Simulation summary

Formula	Symmetry	System	Method	Remark	Result
melt-quenched amorphous InGaZnO₄ (quench rate 3 K/ps)	-	O atom (bonded to 1 In, 1 Ga and 2 Zn; 2.88 Å from the defect) at an O vacancy holding two H (charge 0; as two H on metals; the missing O was bonded to 3 Ga; nearest metals Ga at 1.6 Å, Ga at 2.1 Å, Ga at 2.8 Å, Ga at 2.9 Å and Zn at 3.3 Å)	DFT (r2SCAN)	not checked against measurements; a learned potential made the glass; includes a lasting rearrangement of the glass; with the core hole its sign may differ	initial-state chemical shift of the O 1s binding energy from its mean in the defect-free film 0.06 eV; initial-state O 1s core-level binding energy shift relative to the same atom in the defect-free structure -0.11 eV
amorphous SiO2 with 4.1 OH per nm²	-	C atom (in a molecule with no bond to the surface; bonded to H and 2 O) of intact adsorbed HCOOH, coverage 0.69 per nm²	r2SCAN+rVV10	one small patch, and a learned potential made the glass; the surface is metastable, as it has a lower form	length of the C–H bond 1.10 Å; min. C-O bond distance 1.22 Å; largest bonded C–O distance 1.31 Å; vertical position with respect to the top non-H surface atom prior to adsorption -0.6 Å
monoclinic HfO2	P21/c	Mn on Hf's site, charge -2, spin 5/2, about C1 symmetry, nucleus: O with 3 Hf at 2.10 to 2.19 Å and 1 Mn at 2.22 Å, 2.22 Å from the atom with the most spin, mean of 2 alike	PBEsol on HSE06 geometries	-	isotropic ¹⁷O HFCC -6.61 MHz; A_dip(¹⁷O) (A∥ = A_iso + 2A_dip) -0.96 MHz; oxygen-17 quadrupole coupling constant (QCC) -0.69 MHz; atomic spin population (Voronoi partitioning) 0.046 electrons
RuO₄ (g) + 8 HCOOH (g) = Ru (s) + 8 CO₂ (g) + 4 H₂ (g) + 4 H₂O (g)	-	-	r2SCAN+rVV10//rev-vdW-DF2	this method missed its lab check, putting depositions too far uphill	electronic contribution to the reaction energy -6.62 eV; thermodynamic driving force as ΔG of reaction at 200 °C, each gas at 1 bar -11.36 eV; thermodynamic driving force as ΔG of reaction at 300 °C, each gas at 1 bar -12.18 eV; thermodynamic driving force as ΔG of reaction at 400 °C, each gas at 1 bar -13.02 eV
diamond cubic Si	-	tantalum interstitial, in the growth that favours it most, with chemical potentials relative to the elements of -1.38 eV for Ta	r2SCAN with HSE06 band edges	a lower state may be missing; the defect may not keep this charge in a larger cell; an unsure finite-size correction; not checked against measurements	formation energy at the VBM for charge state +3 3.91 eV